Calculated properties

formula	case	method	remark	result
clean, distorted cubic TaN(100) surface	surface N atom (bonded to 2 Ta, and to Si of the adsorbate; 0.9 Å above the adsorbate-free surface's top heavy atom) beside reacted SiH3 (split into SiH (on N and Ta) and 2 × H (on Ta)), coverage 0.65 per nm²	PBEsol ΔSCF on r²SCAN+rVV10 geometries	its lab check passed, but had no case like this; the thin slab distorts; the surface is metastable, as it has a lower form; the slab is probably too thin, so it may be 0.4 eV off; other products may be lower	N 1s core-level binding energy (CLBE, Fermi-level reference, aligned to one measured peak) 396.70 eV; nitrogen 1s core-electron binding energy shift (ΔCEBE) from the same level in the substrate -1.93 eV
clean β-Si3N4(10-10) surface	surface N atom (bonded to 4 Si; 1.9 Å below the adsorbate-free surface's top heavy atom; one of 3 alike) beside intact adsorbed EtOH, coverage 0.76 per nm²	PBEsol ΔSCF on r²SCAN+rVV10 geometries	its lab check passed, but had no case like this; a bond of the surface opens	EB(N 1s) (adsorbate-free surface E_vac = 0, calibrated to one experimental line) 404.23 eV; nitrogen 1s core-electron binding energy shift (ΔCEBE) from the same level in the substrate 0.57 eV
hydroxylated monoclinic HfO2 (-111) facet with 2.3 terminal OH and 2.3 μ-OH groups per nm²	N atom (in C12H30N4W; bonded to 2 C and W, and to Hf of the surface; N-C 1.47 Å, N-W 2.14 Å, N-surface Hf 2.43 Å) of reacted W(NtBu)2(NMe2)2 (turned into C12H31N4OW (with OH from the slab, on Hf and O)), coverage 0.57 per nm²	r²SCAN ΔSCF on r²SCAN+rVV10 geometries	its lab check passed, but had no case like this; other products may be lower	EB(N 1s) (adsorbate-free surface E_vac = 0, calibrated to one experimental line) 403.36 eV
clean anatase TiO2(101) surface	N atom (bonded to H and 2 C, and to Ti of the surface) of intact adsorbed HNMe2, coverage 0.86 per nm²	HSE06 ΔSCF on r²SCAN+rVV10 geometries	-	EB(N 1s) (adsorbate-free surface E_vac = 0, calibrated to one experimental line) 405.53 eV